Within rev-vdW-DF2//r2SCAN+rVV10, the reaction CoCp2 → C10H9Co* + H* (by C-H scission, with the H going to the surface's N; CoCp2 = bis(cyclopentadienyl)cobalt) on clean TiN (100) facet (1.16 nm² cell) (remark: r2SCAN+rVV10 missed its lab check on barriers) is found to have an activation barrier (from the adsorbed state) of 1.15 eV and a transition-state energy (relative to the separated reactants) of 0.36 eV. Within HSE06-D3(BJ)//r2SCAN+rVV10, the reaction Ru(chd)(CO)2* + H2 → RuH(CO)2(chd·H)* (and then RuC8H10O2 leaves to the gas) on a-HfO2 (6.7 OH nm⁻²) bearing Ru(chd)(CO)2* from Ru(chd)(CO)3 → Ru(chd)(CO)2* + CO (1.19 nm² cell) (remark: not checked against measurements; a higher saddle may lie on the way; a lower path may exist; one patch of a glass that a learned potential made) is found to have an activation barrier (from the adsorbed state) of 0.81 eV and a transition-state energy (relative to the separated reactants) of 0.68 eV. The reaction O-H* + Ru(C6H6)(chd) → O-Ru(C6H6)(chd·H)* (Ru(C6H6)(chd) = (benzene)(1,3-cyclohexadiene)ruthenium) on (0001) surface of β-Si3N4 with 6.0 OH and 6.0 NH groups per square nanometre (1.50 nm² cell) was studied in ωB97M-V//r2SCAN+rVV10 (remark: r2SCAN+rVV10 missed its lab check on barriers; a lower path may exist; the saddle may be that of another motion; the slab has a lower form), where its activation barrier (from the adsorbed state) equals 0.83 eV and its transition-state energy (relative to the separated reactants) equals -0.04 eV. The reaction Mo(CO)2(NO)* + H2 → MoH(CO)2(NO)* + H* (with that H on an atom that held the fragment) on methylated amorphous SiO2 (a model of SiOCH), with 2.8 Si-CH3 and 1.4 OH per nm², carrying the product of O-H* + Mo(MeCp)(CO)2(NO) → O-Mo(CO)2(NO)* + MeCpH (1.45 nm² cell) was studied in optB88-vdW//r2SCAN+rVV10 (remark: not checked against measurements; one patch of a glass that a learned potential made; the slab may have a lower form), where its activation barrier (from the adsorbed state) equals 0.98 eV, its transition-state energy (relative to the separated reactants) equals 0.97 eV and its reaction energy (from the separated reactants to the adsorbed products) equals 0.81 eV. The reaction Cl* + Hf(MeCp)2Me(OMe) → Me* + Hf(MeCp)2Cl(OMe) (Hf(MeCp)2Me(OMe) = methoxo(methyl)bis(methylcyclopentadienyl)hafnium) on Cl-terminated Si(100)-(2×1), one Cl per surface dimer atom (1.18 nm² cell) was studied in rev-vdW-DF2//r2SCAN+rVV10 (remark: r2SCAN+rVV10 missed its lab check on barriers; a lower path may exist; the saddle covers only part of the step), where its activation barrier (from the adsorbed state) equals 0.63 eV and its transition-state energy (relative to the separated reactants) equals 0.07 eV. Within optB88-vdW//r2SCAN+rVV10, the reaction RuCpEt(CO)2 → C9H9O2Ru* + H* (by C-H scission; RuCpEt(CO)2 = dicarbonyl(cyclopentadienyl)(ethyl)ruthenium) on disordered RuO2 on Ru(0001) with an OH density of 3.8 nm⁻² (ruthenium native-oxide model) (1.57 nm² cell) (remark: r2SCAN+rVV10 missed its lab check on barriers; its electronic state is in doubt; one patch of a glass that a learned potential made) is found to have an activation barrier (from the adsorbed state) of 0.65 eV and a transition-state energy (relative to the separated reactants) of -0.44 eV. The reaction C9H13O3Si* + H2O → SiPh(OMe)3 + OH* at a full inhibitor layer of trimethoxy(phenyl)silane (bound by SiPh(OMe)3 → SiC9H13O3* + ½ H2; 1.3 per nm²) on bare W(110) surface (1.48 nm² cell) was studied in rev-vdW-DF2//r2SCAN+rVV10 (remark: r2SCAN+rVV10 missed its lab check on layers' densities and losses; a higher saddle may lie on the way; crowded by its periodic images; includes a rearrangement of the surface; some of the layer's molecules broke further as it was packed), where its activation barrier (from the adsorbed state) equals 0.84 eV.